Simulation summary

According to r2SCAN molecular dynamics, the recoil ejection of Si(NH2) from the surface of β polymorph of Si3N4 with 4.5 NH2 and 4.5 NH per nm² on its (10-10) facet (kick along the outward normal to the group Si(NH2) as a whole, which has 3 Si-N bonds to the surface and whose Si lies 2.23 Å below the highest atom, 1.32 nm² cell at 0 K, one trajectory after a recoil of 18.95 eV) has a spin magnetic moment within the atom-centered spheres of the Si(NH2) at 5.92 fs into the trajectory of 0.00 μ_B, a spin magnetic moment within the atom-centered spheres of the Si(NH2) at 11.97 fs into the trajectory of 0.00 μ_B, a spin magnetic moment within the atom-centered spheres of the Si(NH2) at 19.59 fs into the trajectory of 0.00 μ_B, a spin magnetic moment within the atom-centered spheres of the Si(NH2) at 29.4 fs into the trajectory of 0.00 μ_B, a spin magnetic moment within the atom-centered spheres of the Si(NH2) at 40.43 fs into the trajectory of 0.00 μ_B and a spin magnetic moment within the atom-centered spheres of the Si(NH2) at 52.43 fs into the trajectory of 0.00 μ_B.